First-principles data

compound & space group & functional & bulk modulus B0 [GPa] \\
\hline
monoclinic TlTa2S4 & No. 11 & DFT-r2SCAN & 47 \\
BaPtTe2 & Cmcm & r²SCAN+rVV10 & 32 \\
orthorhombic WCd7As16 & No. 23 & r²SCAN+rVV10 & 51 \\
orthorhombic Ta2Nb5B4C4 & No. 71 & DFT-r2SCAN & 300 \\
monoclinic CsIn2GaTh3Te3 & No. 12 & r²SCAN+rVV10 & 37 \\
rhombohedral Co4Ga3Ge & No. 166 & DFT-r2SCAN & 184 \\
tetragonal ZrPd3 & No. 139 & DFT-r2SCAN & 182 \\
Sr2Zr3O8 & C2/m & DFT-r2SCAN & 115 \\
orthorhombic SmTaON2 & No. 19 & DFT-r2SCAN & 215 \\
orthorhombic LiAgCu2HfTe2S2 & No. 35 & DFT-r2SCAN & 41 \\
NaCaLa3Pt5As5 & Cc & DFT-r2SCAN & 94 \\
orthorhombic CsBeScSe3 & No. 63 & DFT-r2SCAN & 32 \\